DFT results

With HSE03, we obtain for the (010) face of ZrTl<sub>2</sub>Se<sub>3</sub> (No. 11) (4.0 Å thick layer) an electron affinity of 3.46 eV.
Calculations on the (110) face of RuSr<sub>2</sub>H<sub>6</sub> (No. 225) (10.6 Å thick layer) with HISS yield an electron affinity of 1.66 eV.